Calculated properties

compound; space group; functional; Bader partial charge averaged over Ca sites [e]; Bader partial charge averaged over Ag sites [e]; Bader partial charge averaged over Ge sites [e]
orthorhombic Ag2 Ca3 Ge3; Cmcm; r²SCAN; 1.39; -0.62; -0.97